Simulation summary

DFT (r2SCAN) gives monoclinic Fe2Co3Ir4 (C2/m, no. 12) a resistivity times mean free path along worst axis of 14.2 ×10⁻¹⁶ Ω m² and a spin polarisation of current of 26 %.
DFT (r2SCAN) gives tetragonal Hf4Ni15Al (P4/mmm, no. 123) a resistivity times mean free path along worst axis of 121 ×10⁻¹⁶ Ω m² and a spin polarisation of current of 23 %.